Computed values

| crystal | space group | system | functional | remark | result |
|---|---|---|---|---|---|
| ZnInGaO4 | R3m | Nb on Ga's site, ordered model, charge +2, no free-carrier scattering, 1e20 defects/cm³ | r²SCAN + T-matrix and Boltzmann transport | this method missed its lab check on dopants that give free carriers; the real, disordered material conducts heat much less well | mean phonon-defect scattering rate from the mass change alone (1.5 THz) 0.066 ns⁻¹ |
| 4H-CSi | - | C-site Cr, 4H polytype, quasi-cubic (k) C site, neutral, 2 unpaired electrons, Cr relaxed off the site, like an interstitial beside a vacancy, 1e20 defects/cm³ | r²SCAN + T-matrix and Boltzmann transport | this method missed its lab check; leaves out scattering by the defect's spin or reorientation | mean phonon-defect scattering rate from the mass change alone (2 THz) 0.16 ns⁻¹; mean phonon-defect scattering rate from the mass change alone (3 THz) 0.92 ns⁻¹; mean phonon-defect scattering rate from the mass change alone (4 THz) 3.7 ns⁻¹; mean phonon-defect scattering rate from the mass change alone (6 THz) 44 ns⁻¹; mean phonon-defect scattering rate from the mass change alone (8 THz) 120 ns⁻¹; mean phonon-defect scattering rate from the mass change alone (12 THz) 46 ns⁻¹ |
| zincite (OZn) | - | O-site Br, charge +1, no free-carrier scattering, 1e20 defects/cm³ | r²SCAN + T-matrix and Boltzmann transport | this method missed its lab check on dopants that give free carriers | mean phonon-defect scattering rate from the mass change alone (1.5 THz) 1.0 ns⁻¹; mean phonon-defect scattering rate from the mass change alone (2 THz) 4.2 ns⁻¹; mean phonon-defect scattering rate from the mass change alone (3 THz) 16 ns⁻¹; mean phonon-defect scattering rate from the mass change alone (4 THz) 9.8 ns⁻¹ |
| rutile O2Sn | - | O-site C, charge -1, 1 unpaired electron, no free-carrier scattering, 1e20 defects/cm³ | PBEsol (partly with r²SCAN force constants) + T-matrix and Boltzmann transport | the same calculation in r2SCAN missed its lab check on dopants that give free carriers; leaves out scattering by the defect's spin or reorientation | mean phonon-defect scattering rate from the mass change alone (1.5 THz) 0.00091 ns⁻¹; mean phonon-defect scattering rate from the mass change alone (2 THz) 0.0027 ns⁻¹; mean phonon-defect scattering rate from the mass change alone (3 THz) 0.019 ns⁻¹; mean phonon-defect scattering rate from the mass change alone (4 THz) 0.10 ns⁻¹; mean phonon-defect scattering rate from the mass change alone (6 THz) 1.5 ns⁻¹; mean phonon-defect scattering rate from the mass change alone (8 THz) 11 ns⁻¹ |
| corundum-type Ga2O3 | - | Ga-site Cr, neutral, 3 unpaired electrons, 1e20 defects/cm³ | PBEsol (partly with r²SCAN force constants) + T-matrix and Boltzmann transport | the same calculation in r2SCAN missed its lab check; leaves out scattering by the defect's spin or reorientation | mean phonon-defect scattering rate from the mass change alone (1.5 THz) 0.018 ns⁻¹; mean phonon-defect scattering rate from the mass change alone (2 THz) 0.062 ns⁻¹; mean phonon-defect scattering rate from the mass change alone (3 THz) 0.43 ns⁻¹; mean phonon-defect scattering rate from the mass change alone (4 THz) 2.9 ns⁻¹; mean phonon-defect scattering rate from the mass change alone (6 THz) 7.4 ns⁻¹; mean phonon-defect scattering rate from the mass change alone (8 THz) 10 ns⁻¹ |